Computed values

TiSi₂O₆ in the amorphous state, one Kr atom by transition-state theory on r²SCAN on r²SCAN+rVV10 geometries (remark: not checked against measurements; a learned potential made the glass; uncertain by an order of magnitude or more; a real film may be far more permeable) → 5-cell median of log₁₀ permeability at 25 °C in the dilute limit, with permeability in mol·m/(m²·s·Pa) -53.7, 5-cell median of log₁₀ permeability at 200 °C in the dilute limit, with permeability in mol·m/(m²·s·Pa) -39.2, 5-cell median of log₁₀ permeability at 400 °C in the dilute limit, with permeability in mol·m/(m²·s·Pa) -31.8, 5-cell median of log₁₀ permeability at 900 °C in the dilute limit, with permeability in mol·m/(m²·s·Pa) -24.3
MgSiO₃ in the amorphous state, one N2 molecule, at one cell's bottleneck, in a ring of 3 Mg, 3 Si and 6 O atoms, centred 1.86 Å from the nearest atom of the undisturbed glass, closest contact N to O 2.41 Å by transition-state theory on r²SCAN+rVV10 (remark: not checked against measurements; a learned potential made the glass; bonds of the glass change; one of the path's saddles is unconfirmed, so the barrier may be too low; a lower path may be missing; uncertain by an order of magnitude or more; a real film may be far more permeable) → log₁₀ gas permeability in mol·m/(m²·s·Pa), that cell, dilute limit, 25 °C -75.7, log₁₀ gas permeability in mol·m/(m²·s·Pa), that cell, dilute limit, 200 °C -53.4, log₁₀ gas permeability in mol·m/(m²·s·Pa), that cell, dilute limit, 400 °C -42.0, log₁₀ gas permeability in mol·m/(m²·s·Pa), that cell, dilute limit, 900 °C -30.4
Na₂Si₂O₅ in the amorphous state, one triplet O2 molecule, at one cell's bottleneck, in a ring of 3 Na, 3 Si and 6 O atoms, centred 1.8 Å from the nearest atom of the undisturbed glass, closest contact O to Na 2.35 Å by transition-state theory on r²SCAN+rVV10 (remark: not checked against measurements; a learned potential made the glass; bonds of the glass change; the search can miss sites where the gas takes an electron or reacts; one of the path's saddles is unconfirmed, so the barrier may be too low; uncertain by an order of magnitude or more; a real film may be far more permeable) → log₁₀ gas permeability in mol·m/(m²·s·Pa), that cell, dilute limit, 25 °C -27.9, log₁₀ gas permeability in mol·m/(m²·s·Pa), that cell, dilute limit, 200 °C -23.2, log₁₀ gas permeability in mol·m/(m²·s·Pa), that cell, dilute limit, 400 °C -20.7